Computed values

## Al₂Cu [I4/mcm], Ga-for-Cu substitution
DFT-r2SCAN results
remark: not checked against measurements
formation energy above that of the most favorable Ga site, at the Cu-rich extreme where the formation energy of a native defect falls to zero: 1.07 eV
formation energy above that of the most favorable Ga site, at the Al-rich extreme where the formation energy of a native defect falls to zero: 0.00 eV
formation energy relative to the most stable Ga site, at the midpoint of the chemical potential range: 0.40 eV

## gas-phase reaction WO2Cl → WO2 + Cl
rev-vdW-DF2//PBE0-D3(BJ) results
ΔrH(298 K): 457.6 kJ mol⁻¹

## gas-phase electron-impact dissociative ionization CF₃CHFCF₃ + e⁻ → F⁺ + CF₃CHFCF₂ + 2e⁻, parent molecule: 1,1,1,2,3,3,3-heptafluoropropane
B2GP-PLYP-D3(BJ)//ωB97X-D3(BJ) results
remark: this method's mean absolute error is over its lab check's limit
thermodynamic threshold energy at 0 K: 22.55 eV

## the gas-phase dissociative ionization e⁻ + W(N2) → W⁺ + N2 + 2 e⁻
ωB97M-V//ωB97X-D3(BJ) results
remark: not checked against measurements; a ground state's spin is unsure
thermodynamic threshold energy at 0 K: 8.31 eV

## In⁺ + CF₃ + 2e⁻ product channel in the electron ionization of gas-phase In(CF₃)
PBE0-D3(BJ)//ωB97X-D3(BJ) results
remark: not checked against measurements
thermodynamic threshold energy at 0 K: 8.12 eV

## hydroxyl-terminated α-Al₂O₃(0001) (15.3 μ-OH/nm²), band of the Mo-F stretch of F bonded to Mo (mixed with the bend of OH bonded to two Al; the higher in wavenumber of 2 such; one mode per cell) at the reacting site before the step O-H* + O-MoF5* → (O)2MoF4* + HF (earlier: MoF6 binds at O-H and loses F as HF), 1.4 nm² cell
r2SCAN+rVV10 results
remark: such values missed their lab check in r2SCAN+rVV10
harmonic frequency ω: 675 cm-1

## SiMe3Cl adsorbed on amorphous HfO2 with 6.7 OH per nm², coverage 0.84 per nm², intact
r2SCAN+rVV10 results
remark: one small patch, and a learned potential made the glass
substrate deformation energy E_def,sub: 0.07 eV
adsorbate deformation energy: 0.03 eV
interaction energy of the strained adsorbate and surface in the distortion/interaction analysis: -0.96 eV
nonlocal dispersion contribution to the adsorption energy: -0.46 eV

## sinoite (Si₂N₂O), In diffusing interstitially, path: the lowest for long-range travel along one line, charge +1
DFT-HSE06 results
remark: not checked against measurements
migration energy ΔEm: 0.81 eV
ΔVm (> 0 if the migration barrier rises under compression): 1.7 Å^3
slope of migration energy vs. tensile biaxial strain in the (001) plane: -48 meV/%
strain coefficient of the migration energy under uniaxial tension along [100]: 14 meV/%

## reaction CoCp(CO)* → Co(Cp)* + CO* on Co(0001)
harmonic transition-state theory on RPBE//rev-vdW-DF2 results
remark: the saddle has no imaginary mode on a rigid slab; the barrier may be far too high, as the path may not begin at the reactant's lowest pose; an earlier saddle may be higher
log10 of the forward rate coefficient in s⁻¹ at 200 °C: -0.3
log10 of the forward rate coefficient in s⁻¹ at 300 °C: 2.0
log10 of the forward rate coefficient in s⁻¹ at 400 °C: 3.6
log₁₀(k_−1/s⁻¹), reverse step, per site with θ = 1 for each reacting adsorbate, T = 300 °C: 0.9

## wurtzite Zn0.67Mg0.33O with Sn on 4.17% of the cation sites and compensating vacancies on 4.17% of the cation sites, stress-free, one quasi-random Zn28Mg16Sn2O48 cell
DFT (LDA) results
remark: the same calculation in r2SCAN+rVV10 missed its lab check
ε∞ (E ⊥ c): 4.00
ε∞,∥: 4.12

## quartz (SiO₂) [P3₂21], oxygen–silicon divacancy (V(O)–V(Si)), net spin 1 μB at charge +1 and 0 μB at charge 0
HISS results
remark: one charge is never the lowest (negative U); this method missed its lab check
(+/0) CTL above the VBM: 1.77 eV
(+/0) CTL below the CBM: 7.20 eV

## amorphous MoO3 with 4.1 OH per nm² (a model of molybdenum's native oxide), reaction [C4H9S]* + MoCl5 → Cl* + [C4H9S]MoCl4 at a full inhibitor layer of butanethiol (bound by BuSH + OH* → C4H9S* + H2O; 4.1 per nm²), less one molecule per cell,, 1.46 nm² cell, gas at 10 Pa
transition-state theory on optB88-vdW//r2SCAN+rVV10 results
remark: not checked against measurements; a structure isn't fully relaxed; one patch of a glass that a learned potential made; other bonds change too; with estimated vibrations
log10(r_net / s⁻¹) per site at 250 °C, competing reactions neglected: 1.4
log10(r_net / s⁻¹) per site at 400 °C, competing reactions neglected: 1.6
log10(r_net / s⁻¹) per site at 550 °C, competing reactions neglected: 1.3